Simulation summary

We ran HSE06 on polar orthorhombic (Pca21) ZrO2 with Bi on 18.8% of the cation sites and compensating vacancies on 4.69% of the O sites (stress-free, one quasi-random Zr26Bi6O61 cell, single domain, axis 1 the long one and 3 along the polarization as counted from fluorite) (remark: not checked against measurements; a more distorted form of the stress-free polar phase is lower) and found that its C11 is 239 GPa, its C22 is 248 GPa, its C33 is 307 GPa, its C23 is 110 GPa, its C13 is 72 GPa and its C12 is 85 GPa. When HF-induced splitting of Si(OSiH₃)F₂-OSiH₃ (SiO₂ model cluster) at its Si–O bond under aqueous conditions (associative pathway, 3 additional explicit waters, etchant concentration 1 mol/L) is calculated with LC-ωPBE-D3(BJ)/SMD//B3LYP-D4 (remark: this method missed its lab check), the Gibbs free energy barrier at 25 °C (largest rise from the reactants or any preceding minimum) is 49.0 kJ mol⁻¹ and the log10 of the reaction rate per bond in 1/s from the Eyring equation at 25 °C with 1 M etchant is 4.2. When the (110) surface of fluorite AuAl₂ with one H adatom per cell (153 Å² surface supercell) is calculated with r2SCAN + Boltzmann transport (remark: this method missed its lab check on pure metals; the bare face reconstructs in this cell), the drift-momentum loss fraction 1 − p on electron scattering (specular = 0) is 0.391, the excess resistivity × film thickness per surface, thick-film limit, mean over current directions is 6.94 μΩ cm nm, the thickness-normalised excess resistivity Δρ·d for one surface of a thick film, current in the [11̄0] direction is 5.31 μΩ cm nm, the thickness-normalised excess resistivity Δρ·d for one surface of a thick film, current in the [001] direction is 8.52 μΩ cm nm, the σ_d (diffuse scattering, per defect) is 16.3 Å² and the Δ(ρt) relative to the clean surface, per defect per nm² is 2.90 μΩ cm nm. We ran PBEsol on GaN (wurtzite), Sc content 8.33% of cation sites ((0001) film, ε_xx = ε_yy = +3%, single SQS cell (Ga₄₄Sc₄N₄₈)) (remark: not checked against measurements) and found that its lattice parameter a is 3.306 Å and its c lattice parameter is 5.101 Å. We ran DD-r2SCAN on a defect pair of a F interstitial defect and a H interstitial defect in Si (ground-state configuration in each charge state) and found that its Ω_rel at q = 0 is 15.2 Å3, its formation energy sensitivity to equibiaxial tensile strain in the (001) plane for the defect with charge 0, ∂E_form/∂ε is -119 meV/%, its dE_f/dε for uniaxial stress ∥ [110] (ε > 0 in tension, q = 0, min. over orientations) is -96 meV/% and its strain sensitivity of the defect formation energy under [110] uniaxial tensile stress, signed maximum over orientations (q = 0) is -16 meV/%. We ran LDA on rescaled PBEsol geometries on the A step (close-packed, with a square microfacet) on the (111) surface of NiSi2 (fluorite structure, unreconstructed, terrace ending in a whole Si-Ni-Si layer, one layer high, from the vicinal (113) surface with terraces 5.5 Å wide, third lowest-energy edge termination in PBEsol at midway chemical potentials, whose least coordinated atom is Ni with 4 neighbours, with 1 fewer Si atom per period than the crystal and its terraces would have) (remark: the same calculation in r2SCAN+rVV10 missed its lab check) and found that its step formation energy per period at chemical potentials midway between the elemental limits is 1119 meV, its step formation energy β per unit length (chemical potentials halfway between the elemental limits) is 295.2 meV/Å, its formation energy per step period at the chemical potential of elemental nickel is 774 meV and its formation energy per step period at the chemical potential of elemental silicon is 1464 meV. When MoO2Cl2 adsorbed on a full inhibitor layer of butyltrihydroxysilane (bound by Si(nBu)(OH)3 + H* → SiC4H11O2* + H2O; 2.8 per nm²), less one molecule per cell, on amorphous SiO₂ surface bearing 4.1 OH groups per nm² (1.45 nm² supercell) is calculated with transition-state theory on rev-vdW-DF2//r2SCAN+rVV10 (remark: not checked against measurements; one patch of a glass that a learned potential made; the slab has a lower form; with estimated vibrations), the Arrhenius activation energy of molecular desorption at 400 °C is 0.78 eV, the log10 k_des (k_des in s⁻¹) for desorption of the intact molecule at 250 °C is 10.9 and the log10 k_des (k_des in s⁻¹) for desorption of the intact molecule at 400 °C is 12.6. We ran PBE0-D3(BJ)/SMD//B3LYP-D4 on the oxidation of the Si–H bond in the silicon cluster model Si(SiH₃)F₂–H by aqueous H₂O₂ (reactants plus 3 explicit H2O, etchant conc. 1 M, multistep oxidative route) (remark: this method missed its lab check) and found that its Gibbs free energy barrier at 25 °C (largest rise from the reactants or any preceding minimum) is 73.9 kJ mol⁻¹ and its log10 of the reaction rate per bond in 1/s from the Eyring equation at 25 °C with 1 M etchant is -0.2. When a La atom occupying a Si lattice site in zinc-blende SiC (neutral charge state, 1 unpaired electron, defect concentration 1 × 10²⁰ cm⁻³) is calculated with r2SCAN + T-matrix and Boltzmann transport (remark: this method missed its lab check; leaves out scattering by the defect's spin or reorientation; may not be converged in the phonon mesh), the lattice thermal conductivity at room temperature with defect scattering from the mass difference only is 197 W/(m·K) and the κ_L (300 K, defect IFC perturbation only) is 196 W/(m·K). When the gas-phase reaction Al(C2H5)F2 → AlF2 + C2H5 is calculated with r2SCAN-D4//PBE0-D3(BJ) (remark: not checked against measurements), the enthalpy change for the reaction at 298 K is 300.9 kJ mol⁻¹. We ran ωB97M-V/SMD//B3LYP-D4 with no outer waters on the aqueous conversion of [Ce(HPO4)(H2O)8]⁺ (tricapped trigonal prismatic, doublet, ligand bound by 1 phosphoryl O, protonated at phosphoryl O) to [Ce(HPO4)(H2O)7]⁺ (dodecahedral, doublet, ligand bound by 1 phosphoryl O, protonated at phosphoryl O) (balanced by liquid water; ligand, in any protonation state: phosphate) (remark: not checked against measurements) and found that its standard Gibbs energy change at 25 °C is -1.5 kJ mol⁻¹. When a freestanding HfO₂ membrane with (011) faces and 8 cation layers, derived from the polar oIII polymorph (Pca2_1) (bulk P along [001], NH-substituted surfaces (3 O replaced per 37 Å² on each)) is calculated with r2SCAN on r2SCAN+rVV10 geometries (remark: not checked against measurements), the total energy of the corresponding bulk phase relative to the bulk m-phase (P21/c) is 61.7 meV per cation. We ran r2SCAN+rVV10//rev-vdW-DF2 on the sublimation 1/4 Cu4(hmds)4(s) → CuC6H18NSi2(g) (molecular solid, P2/c, 2 f.u. per primitive cell) (remark: the same calculation in rev-vdW-DF2 missed its lab check on differences between like compounds) and found that its sublimation energy excluding zero-point and thermal contributions is 302.9 kJ mol⁻¹ and its latent heat of sublimation at 298 K, estimated by subtracting 2RT from the static energy is 297.9 kJ mol⁻¹. When Si–N bond cleavage by H2O, aided by H₂PO₄⁻(aq), in the Si(NHSiH₃)₂(OH)-NHSiH₃ cluster model of silicon nitride (associative pathway, 3 additional explicit waters, etchant concentration 1 mol/L) is calculated with ωB97M-V/SMD//B3LYP-D4 (remark: this method missed its lab check; in ωB97M-V/SMD it lies below a neighboring minimum, so is no barrier from that side), the ΔG‡ for Si-N bond cleavage via TS3 measured from the separated reactants at 25 °C is 35.3 kJ mol⁻¹. We ran CCSD(T)//ωB97X-D3(BJ) on the gas-phase dissociative electron attachment e⁻ + InMe(nPr) → InMe⁻ + nPr (remark: not checked against measurements) and found that its thermochemical onset at 0 K is 0.74 eV. We ran r2SCAN+rVV10 + SOC on Al_Se defect in a free-standing 2H-WSe₂ monolayer (remark: such values missed their lab check) and found that its (-1/-2) charge transition level above the VBM is 2.00 eV, its (-1/-2) charge transition level below the CBM is -0.59 eV and its vacuum-referenced (-1/-2) charge transition level is -3.09 eV. We ran scalar-relativistic ωB97M-V on an isolated pair of neutral Os and Pt atoms (lowest electronic state found, classical scattering by the repulsive part of the potential, by centre-of-mass energy) (remark: not checked against measurements) and found that its diffusion cross section at 100 eV is 5.31 Å², its diffusion cross section at 300 eV is 3.66 Å², its diffusion cross section at 1000 eV is 2.23 Å² and its diffusion cross section at 3000 eV is 1.32 Å². When one NH3 molecule in Si₂₂C₂₂O₃₃H₆₆ model of organosilicate glass (SiCOH) with a methyl-to-silicon ratio of 1 (at rest in the lowest-energy site of one cell, centered 2.51 Å from the nearest atom of the pristine glass, shortest contact H–O 2.35 Å) is calculated with r2SCAN+rVV10 (remark: the glass is a bond-switching model), the 7th highest harmonic frequency of the guest (host atoms fixed) is 330 cm^-1, the 8th highest harmonic frequency of the guest (host atoms fixed) is 250 cm^-1, the 9th highest harmonic frequency of the guest (host atoms fixed) is 220 cm^-1, the 10th highest harmonic frequency of the guest (host atoms fixed) is 130 cm^-1, the 11th highest harmonic frequency of the guest (host atoms fixed) is 100 cm^-1 and the 12th highest harmonic frequency of the guest (host atoms fixed) is 90 cm^-1. When a defect pair of a N atom occupying an As lattice site and a vacancy on the As sublattice in GaAs (charge 0, spin 1/2, about C1 symmetry, nucleus: Ga with 4 As at 2.45 to 2.46 Å, 4.09 Å from the atom with the most spin) is calculated with HSE06 (remark: this charge is never the stable one), the spin density integrated over the atom's Voronoi cell is 0.022 electrons, the N_s↑ − N_s↓ in the atom's PAW sphere is 0.006 electrons, the atomic p spin population ρ_p (PAW sphere) is 0.010 electrons and the N_d↑ − N_d↓ in the atom's PAW sphere is 0.003 electrons. When a Ti atom (bonded to 4 Br, and to Ni of the surface) of intact adsorbed TiBr4 on clean NiAl(110) surface (θ = 1.08 nm⁻²) is calculated with PBEsol ΔSCF on r2SCAN+rVV10 geometries (remark: not checked against measurements; less sure for a transition metal in a compound), the Ti 2p3/2 BE shift from Ti with 4 bonded Br neighbors in TiBr₄ vapor (WF of the adsorbate-free surface added) is -4.06 eV. We ran RPBE at r2SCAN's lattice on a N-on-O antisite in sinoite (Si₂N₂O) (charge -1, Cs symmetry, local vibrational mode: the 2nd highest of 2, in a phonon gap) (remark: its lab check passed, but had no case like this; may lie within the host's longitudinal optical band) and found that its harmonic vibrational frequency is 796 cm^-1. We ran ωB97M(2)//PBE0-D3(BJ) on the gas-phase reaction MgCl(NHtBu) → MgCl + NHtBu (remark: not checked against measurements) and found that its enthalpy of bond dissociation at 298 K is 314.8 kJ mol⁻¹. When a rutile (110) TiO₂/ZrO₂ SL (1 and 3 cation planes in turn, stress-free, space group Pm, the ideal rutile cell's axes a ≤ b, single domain at 0 K and fixed strain) is calculated with LDA (remark: the same calculation in r2SCAN+rVV10 missed its lab check; the cell is polar, so this may be a frozen ferroelectric's response; undoped rutile TiO2 comes out much too soft), the min. principal dielectric constant (static) is 33.3, the intermediate principal value of the static permittivity tensor is 36.7 and the maximum static dielectric eigenvalue ε_max is 40.0. When the first transition state in the aqueous cleavage of the Si-Si bond of SiF-Si at a corner of a ten-atom cage cut from silicon and capped with H, as on a (111) face (a cluster model of silicon) by OH⁻ (3 further explicit waters, etchant at 1 mol/L, associative path; at this point: Si-O forms) is calculated with B3LYP-D4/C-PCM, the Si(central)–Si(leaving) bond length is 2.345 Å, the magnitude of the imaginary vibrational frequency is 56 cm^-1, the bond-forming Si–O distance is 3.028 Å and the angle between the forming bond and the leaving-group bond is 78 °.